Computed values

Within rev-vdW-DF2, the reaction HCOOH* → HCOO* + H* on Mo(110) precovered with 7.1 F per nm² (1.12 nm² cell) (remark: the layer rearranges into a higher form than its reference, and a lower one may exist; further bonds break past the saddle) is found to have a dTS(O-H), breaking bond of 1.25 angstrom, a ν_imag of the transition state (magnitude, slab frozen) of 1341 cm^-1, a total net Bader charge of the adsorbed species in the TS geometry of -1.15 e and a zero-point energy correction to the forward activation energy of -0.20 eV.